Calculated properties

[r2SCAN] CrFe2Ru in I-4m2 (remark: doubtful): energy of formation = 0.14 eV per atom
[PBEsol] SiGeS4 in I-4, (1+1) SL: static permittivity = 8.6
[HSE06] MnRhZn2 in P4/mmm: net moment = 1.10 μB per atom
[HSE06] CsKAu2Cl8 in P-1, (2+2) SL: mean distance from Cs to its 10 nearest neighbours = 3.681 Å
[PBEsol+SOC] ScTiAu2 in Pmm2, (1+1) SL: density of states within about 0.4 eV of the Fermi level = 1.039 states/eV per atom, largest spin moment on one atom = 0.414 μB, largest orbital moment on one atom, in size = 0.003 μB
[LAK] Zr2TeSe in P21/c, 2 + 2 superlattice: density of states within about 0.4 eV of the Fermi level = 0.397 states/eV per atom
[TASK] CaPbP2 in I-42d (remark: doubtful): mean electron mass = 0.75 electron masses
[r2SCAN] Ba2Cu3 in R-3m: lattice constant a = 4.457 Å, lattice constant c = 25.05 Å, density = 5.377 g/cm³, mean distance to the nearest neighbour = 3.000 Å, mean distance from Cu to its 3 nearest neighbours = 2.810 Å
[MS-PBEl] tetragonal BTO in P4mm: mean electron mass = 0.66 electron masses [observed: electron mass 6.5 m_e (n-type)]
[PET-OMat-S (machine-learned potential)] NbMoCN in P-6m2, (4+4) SL: volume = 10.8 Å³ per atom
[r2SCAN] MoWB in P4/mbm, (1+1) SL: density of states within about 0.4 eV of the Fermi level = 0.548 states/eV per atom
[r2SCAN] TaNbMo8 in P4/m, 1 + 1 superlattice: energy of formation = -0.09 eV per atom
[PET-MAD-S 1.6 (machine-learned potential)] Mo2SiGe3 in Amm2: elastic Debye temperature = 574.5 K
[r2SCAN] CrTi2HfN4 in Cm: net moment = 0.11 μB per atom
[PBEsol] Cu5Au5Sn2 in P21, 2 + 2 superlattice: energy of formation = -0.03 eV per atom
[rev-vdW-DF2] NbSeS in P3m1, (1+1) SL: density of states within about 0.4 eV of the Fermi level = 0.539 states/eV per atom